Computed values

RuCo2NiAl4 (space group P4/mmm) (+1.2% biaxial strain in the (100) plane) was studied in DFT (PBEsol), where its calculated band gap equals 0.00 eV.
MgCu2WN4 (space group I-42m) (+3% uniaxial strain along [100]) was studied in DFT (PBEsol), where its calculated band gap equals 0.00 eV.
Li$_{8}$Ga (space group I4/mmm, No. 139) was studied in DFT (PBEsol), where its volume equals 18.2 Å³/atom.
Within rSCAN, CaPt$_{2}$Al (space group P4/mmm, No. 123) (remark: doubtful: it includes the strain energy of another functional's geometry) is found to have a formation energy of -0.95 eV/atom.